Task: estimate the AM05 result for Cu2Se5Y2Zn (Cm) (remark: doubtful: it includes the strain energy of another functional's geometry).
Answer: formation energy per atom -0.89 eV/atom

Task: estimate the SCAN result for AgO4ScSn (I-4) (remark: doubtful: it includes the strain energy of another functional's geometry).
Answer: formation energy per atom -1.90 eV/atom